Calculated properties

KNb₂Cl₉ (P6₃/mmc, no. 194) by r2SCAN+rVV10 => net magnetization 0.0 μB per atom
Pb3TiO6 (Cc) by r2SCAN+rVV10 => net magnetization 0.0 μB per atom